Calculated properties

When Hg2SSe in P-4m2 is calculated with PBE (remark: doubtful), the elastic stiffness c44 is 20.40 GPa, the Poisson's ratio from the Hill-averaged bulk and shear moduli is 0.367, the longitudinal wave speed cL in a polycrystal is 2.960 km/s, the polycrystalline transverse sound velocity is 1.356 km/s and the Debye temperature derived from elastic moduli is 148.3 K. We ran PET-OMAD-S (machine-learned potential) on Al₄Ag₃ in #139 and found that its elastic stiffness c44 is 36.24 GPa, its Poisson's ratio from the Hill-averaged bulk and shear moduli is 0.343, its longitudinal wave speed cL in a polycrystal is 4.704 km/s, its polycrystalline transverse sound velocity is 2.302 km/s and its Debye temperature derived from elastic moduli is 303.9 K. When ordered HgS₀.₅Te₀.₃₇₅Se₀.₁₂₅ in #156 is calculated with Stillinger-Weber (force field), the elastic stiffness c44 is 16.91 GPa. When PbMgSeTe in R3m is calculated with SevenNet-l3i5 (machine-learned potential), the elastic stiffness c44 is 22.58 GPa, the Poisson's ratio from the Hill-averaged bulk and shear moduli is 0.300, the longitudinal wave speed cL in a polycrystal is 3.270 km/s, the polycrystalline transverse sound velocity is 1.746 km/s and the Debye temperature derived from elastic moduli is 190.4 K.